First-principles data

When Al₂TlRbO₄ (Pbca, No. 61) is calculated with r2SCAN, the E_form is -2.56 eV atom⁻¹.
As measured, HfN (NaCl type, Fm-3m) has a formation enthalpy of -369.4 kJ/mol. We ran r2SCAN on HfN (P6₃/mmc, No. 194) and found that its E_form is -1.92 eV atom⁻¹.
We ran HSE06 on AlCa₂SiAs (P6₃/mmc, No. 194) and found that its E_form is -0.73 eV atom⁻¹.
We ran r2SCAN on AuCs₉O (Cmmm, No. 65) and found that its E_form is -0.34 eV atom⁻¹.
We ran r2SCAN on BeThO3 (Pm-3m) and found that its E_form is -3.31 eV atom⁻¹.
We ran r²SCAN+D4 on HgV2O6 (Pbca) and found that its E_form is -2.09 eV atom⁻¹.
We ran r²SCANh on SrSc4O6 (Cmcm) and found that its E_form is -3.43 eV atom⁻¹.
When SnAl₄Sb₂Se (I4̄2m, No. 121) is calculated with r2SCAN, the E_form is -0.28 eV atom⁻¹.
We ran r2SCAN on VNb₂Si₆ (C222, No. 21) and found that its E_form is -0.49 eV atom⁻¹.
When Hf₄N₅ (I4/m, No. 87) is calculated with r2SCAN, the E_form is -1.85 eV atom⁻¹.
When AuPtSc₂SiSb (R3m, No. 160) is calculated with r2SCAN, the E_form is -1.02 eV atom⁻¹.
We ran r²SCAN+rVV10 on Sb₂Se₅ (Ama2, No. 40) and found that its E_form is -0.15 eV atom⁻¹.